We ran PBEsol on HSE06 bands + SOC on GeS₂ [P4₂/nmc, #137] and found that its electron mobility (directional average, 300 K) is 297.4 cm²/Vs, its μ_e,ab (300 K) is 289.1 cm²/Vs, its electron mobility parallel to c at room temperature is 313.9 cm²/Vs, its directionally averaged hole mobility at room temperature is 10.24 cm²/Vs, its basal-plane hole mobility at room temperature is 15.31 cm²/Vs and its c-axis hole mobility at room temperature is 0.105 cm²/Vs.
When KTlI₂ (potassium thallium iodide) [R3m, #160] is calculated with PET-OMat-S (machine-learned potential), the lowest zone-center optical phonon frequency (negative if imaginary) is 34.73 cm^-1.
When Be₂SSe [I4̄2d, #122] is calculated with DFT-LDA, the Θ_D (elastic) is 558.4 K.
When Ta₂MoN₃ (tantalum molybdenum nitride) [R32, #155] (+1% uniaxial strain parallel to [0001]) is calculated with DFT (PBEsol), the density of states within about 0.2 eV of the Fermi energy is 0.388 states/eV per atom, the strain-induced change in total energy is 2.209 meV per atom and the uniaxial normal stress (compression negative) is 6.892 GPa.
When the Sc-Hf-Zr-Cu compound Sc₆HfZrCu₄ [I4/mmm, #139] is calculated with r2SCAN meta-GGA, the V/N is 19.1 Å3/atom.
We ran GW (G0W0 from r²SCAN) on ZrTi₂Ni₃Si₃ (zirconium titanium nickel silicide) [P3m1, #156] and found that its computed band gap is 1.30 eV.
When PbS₂ (lead sulfide) [Pnnm, #58] is calculated with r2SCAN meta-GGA, the E_form is -0.38 eV atom⁻¹.
When ScInN₂ (scandium indium nitride) [R3m, #160] is calculated with PET-MAD-S 1.6+D3(BJ) (machine-learned potential), the lowest zone-center optical phonon frequency (negative if imaginary) is 105.8 cm^-1, the lattice thermal conductivity at room temperature, averaged over x, y and z is 64.00 W/m-K, the in-plane (⊥ c) lattice thermal conductivity at room temperature is 74.33 W/m-K, the c-axis component of the lattice thermal conductivity tensor at room temperature is 43.35 W/m-K and the mean κ_lat of the monoisotopic crystal at room temperature is 64.32 W/m-K.